- SnSb$_{2}$Te$_{4}$ (space group R$\bar{3}$m), 2D sheet, 2 layers thick: r2SCAN+rVV10 calculated band gap 0.4 eV
- c-boron nitride, (110) slab, thickness t = 9.0 Å: DFT (PBE) calculated band gap 2.3 eV [experiment: bulk BN (cubic (zincblende), F-43m): band gap 6.0 eV (indirect)]
- potassium hexafluoroarsenate (KAsF$_{6}$) (space group R$\bar{3}$), (11$\bar{2}$0) slab, thickness t = 11.1 Å: DFT (r2SCAN) calculated band gap 6.3 eV
- BaNCSCl (space group P2$_{1}$/m): HSE06@PBE calculated band gap 5.3 eV